Computed values

Q: What does DFT (PBE) give for Nb2Ni2GeSi3 (space group Pm)?
A: The mean distance from the Nb site to its 12 nearest neighbours is 2.830 Å.

Task: estimate the DFT (PBE) result for NbTaAl6 (space group C2/m).
Answer: mean distance from the Nb site to its 12 nearest neighbours 2.833 Å

Task: estimate the DFT (PBE) result for monoclinic Co3Ru3MoNb (space group Pm).
Answer: mean distance from the Nb site to its 12 nearest neighbours 2.668 Å

Task: estimate the DFT (PBEsol) result for Ti3NbNi2Al6 (space group P2/m).
Answer: mean distance from the Nb site to its 12 nearest neighbours 2.815 Å